Computed values

formula  system  theory  remark  zinc-67 quadrupolar coupling C_Q [MHz]  EFG asymmetry parameter η
amorphous form of InGaZnO4  Zn atom (bonded to 4 O; 3.99 Å from the defect) at an O vacancy holding one H (charge +1; as H on metal; the missing O was bonded to 3 In and 1 Zn; nearest metals Zn at 2.1 Å, In at 2.1 Å, In at 2.6 Å, In at 2.8 Å and Ga at 3.0 Å)  r²SCAN  such values missed their lab check; a learned potential made the glass; the structure isn't a minimum in HSE06; the sign means little, as η is near 1  -25.6  0.99